First-principles data

Task: estimate the CHGNet 0.3.0 (machine-learned potential) result for trigonal Zr₃Mn₈Si (space group P3m1, #156) (-2.4% uniaxial strain along [0001]).
Answer: volume 13.6 A^3/atom